{"formula": "a-InGaZnO (In:Ga:Zn = 2:3:1)", "case": "O atom (neighbours Ga at 1.84 Å (which has 4 O), Ga at 1.85 Å (4 O), In at 2.16 Å (4 O); 2.43 Å from the defect) at an O vacancy (charge +1; the missing O was bonded to 2 In and 1 Ga; nearest metals In at 2.3 Å, In at 2.4 Å, Ga at 2.9 Å, In at 3.0 Å and Zn at 3.4 Å)", "xc": "HSE06 on r²SCAN geometries", "remark": "a learned potential made the glass; it may ionize in a larger cell; this form is never the stable one in HSE06", "s-orbital spin population in the atom's PAW sphere [electrons]": 0.014, "p-electron spin moment of the atom within its PAW sphere [electrons]": 0.034}